We ran vdW-DF3-opt1 on hexagonal Hf1 Nb2 (space group P-6m2, No. 187) and found that its formation energy from the elements is 0.22 eV/atom.

When orthorhombic Bi2 Cd1 Sr2 (space group Cmc21, No. 36) is calculated with PBEsol+SOC, the calculated band gap is 0.00 eV.

We ran DFT (PBEsol) on GaAlN2 (space group P3m1) (-1.2% biaxial strain in the (10-10) plane) and found that its strain energy is 4.259 meV per atom and its mean in-plane stress σ_∥ (positive = tensile) is -4.861 GPa.

When monoclinic Ag1 Au2 Rb1 Se2 (space group C2/m, No. 12) is calculated with PET-OMat-S (machine-learned potential), the K_0 is 9 GPa.

We ran HISS on tetragonal Mn2 Pb2 Y1 (space group I4/mmm, No. 139) (remark: not the ground state) and found that its DOS within ~0.2 eV of E_F is 0.387 states/eV per atom, its spin polarization around the Fermi energy is 8.36 % and its maximum atom-resolved spin moment is 4.522 μB.

When rhombohedral Ca1 F6 Mn1 (space group R-3, No. 148) (+0.5% biaxial strain in the (0001) plane) is calculated with HSE06 hybrid DFT, the cell volume per atom is 15.8 Å³ per atom.

We ran PBEsol+SOC on orthorhombic Co2 Nb1 (space group Immm, No. 71) and found that its magnetic moment is 0.50 Bohr magnetons per atom.

When tetragonal Ga1 Pd2 Y3 (space group P4/mmm, No. 123) is calculated with r2SCAN+SOC, the formation energy from the elements is -0.84 eV/atom.

When Ga2Te5 (space group I4/m) (+1.2% shear strain between [001] and [110]) is calculated with DFT (PBEsol) (remark: without LO-TO splitting), the highest-frequency Γ mode without LO–TO splitting is 227 1/cm.

We ran r2SCAN meta-GGA on hexagonal Fe3 Ga1 Zn2 (space group P6/mmm, No. 191) (remark: not the ground state) and found that its formation energy from the elements is 0.16 eV/atom.

When rhombohedral Cu1 Ni1 Si1 Sr1 (space group R3m, No. 160) is calculated with r2SCAN-L, the DOS within ~0.2 eV of E_F is 0.459 states/eV per atom and the average Fermi velocity is 5.530 10⁵ m/s.

We ran DFT (PBEsol) on cubic Ga1 Mg3 (space group Pm-3m, No. 221) (remark: without LO-TO splitting) and found that its highest-frequency Γ mode without LO–TO splitting is 275 1/cm.

When monoclinic V1 Zn5 (space group P2/m, No. 10) (on the lattice of ZrZn5) is calculated with r2SCAN meta-GGA (remark: without LO-TO splitting), the highest-frequency Γ mode without LO–TO splitting is 209 1/cm.

We ran DFT (PBEsol) on orthorhombic C1 Mo2 Nb1 (space group Cmcm, No. 63) and found that its Debye characteristic temperature from elastic data is 508.6 K.

When trigonal C3 Si1 Ta1 Ti1 (space group P3m1, No. 156) is calculated with HSE06 hybrid DFT, the calculated band gap is 0.00 eV.

We ran r2SCAN meta-GGA on rhombohedral F6 Ni1 Sc1 (space group R-3, No. 148) and found that its a-axis length is 5.149 Å, its length of lattice vector c is 13.53 Å, its mass density is 3.489 g/cc, its mean distance to the closest neighbouring atom is 1.909 Å, its minimum distance from Sc to its nearest neighbors is 2.019 Å and its longest Sc–X distance (X = first-shell neighbor) is 2.019 Å.